DFT results

Crystal & System & Method & Remark & Weight of the assigned motion in the band [%] \\
\hline
α-cristobalite SiO$_2$(101) with a single-silanol density of 4.9 nm⁻² & band of the bend of OH bonded to Si (mixed with the Si-O stretch of OH bonded to Si; the 3rd highest in wavenumber of 4 such; one mode per cell) at the reacting site after the step O-H* + Si(nPr)(OMe)3 → O-Si(nPr)(OMe)2* + MeOH, A$_{cell}$ = 1.6 nm² & r2SCAN+rVV10 & the product may have lower forms & 45 \\
β-Si$_3$N$_4$(0001) (NH$_2$: 6.0 nm⁻², NH: 6.0 nm⁻²) & band of the skeletal bend at CH bonded to two C and Ru (mixed with the antisymmetric Ru-C stretch of CH bonded to two C and Ru; the higher in wavenumber of 2 such; one mode per cell) at the reacting site after the step Ru(chd)(CO)3 → Ru(chd)(CO)2* + CO (chd = 1,3-cyclohexadiene), A$_{cell}$ = 1.5 nm² & r2SCAN+rVV10 & the product may have lower forms & 52 \\
otherwise clean Si0.75Ge0.25(001)-2×1 & band of the bend of SiH bonded to Ge and two Si (mixed with the bend of SiH bonded to three Si; 2 modes per cell) at the reacting site before the step H* + H* → H2(g) (at the two atoms of one dimer (Si-H and Si-H)), 2.4 nm² cell & r2SCAN+rVV10 & - & 70 \\
hydroxyl-terminated monoclinic HfO$_2$($\bar{1}$11) with 2.3 terminal and 2.3 bridged OH per nm² & band of the wag of CH2 bonded to C and Si (mixed with the rock of CH3 bonded to C; one mode per cell) at the reacting site after the step O-H* + Si(nPr)Cl3 → O-Si(nPr)Cl2* + HCl, A$_{cell}$ = 1.3 nm² & r2SCAN+rVV10 & the product may have lower forms & 73 \\
GaAs(110), with one OH on each top Ga and one H on each top As & band of the rock of CH3 bonded to Si (the highest in wavenumber of 3 such; 3 modes per cell) at the reacting site after the step O-H* + SiMe3(NMe2) → O-SiMe3* + HNMe2, 1.4 nm² cell & r2SCAN+rVV10 & the product may have lower forms & 73 \\
W(110) (clean) & band of the skeletal bend at C bonded to three C and Ru (the 2nd highest in wavenumber of 3 such; 2 modes per cell) at the reacting site after the step Ru(dmbd)(CO)3 → Ru(dmbd)(CO)2* + CO* (dmbd = 2,3-dimethylbutadiene), A$_{cell}$ = 1.1 nm² & r2SCAN+rVV10 & the product may have lower forms & 36 \\
Ru(0001) (clean) & band of the skeletal bend at C bonded to O and W (mixed with the skeletal bend at W bonded to five C and four Ru; the higher in wavenumber of 2 such; 5 modes per cell) at the reacting site after the step W(CO)6 → W(CO)5* + CO*, A$_{cell}$ = 1.0 nm² & r2SCAN+rVV10 & the product may have lower forms & 46 \\
otherwise H-covered Si(001)-2×1 & band of the rock of GeH3 bonded to Ge (mixed with the rock of GeH3 bonded to Si; 2 modes per cell) at the reacting site after the step Ge2H6(g) → GeH3* + GeH3* (at the two atoms of one dimer (bare Si and bare Ge)), 2.4 nm² cell & r2SCAN+rVV10 & the product may have lower forms & 69 \\
4H-SiC(0001), with one OH on each top Si atom & band of the bend of OH bonded to Si (the 2nd highest in wavenumber of 4 such; one mode per cell) at the reacting site after the step O-H* + Hf(NMe2)4 → O-Hf(NMe2)3* + HNMe2, 1.0 nm² cell & r2SCAN+rVV10 & an idealized termination; the product may have lower forms & 74 \\
Mo(110) (clean) & band of the rock of CH3 bonded to In and Mo (mixed with the Mo-C stretch of CH3 bonded to In and Mo; the lower in wavenumber of 2 such; one mode per cell) at the reacting site after the step InMe3 → InMe2* + Me*, A$_{cell}$ = 1.1 nm² & r2SCAN+rVV10 & the product may have lower forms & 77 \\
Ge(100)-(2×1), with one SH and one H on each dimer, and every SH on the same side of the row & band of the rock of CH3 bonded to N (mixed with the antisymmetric deformation of CH3 bonded to N; the highest in wavenumber of 3 such; 3 modes per cell) at the reacting site after the step S-H* + Hf(NMe2)4 → S-Hf(NMe2)3* + HNMe2, 1.3 nm² cell & r2SCAN+rVV10 & the product may have lower forms & 61 \\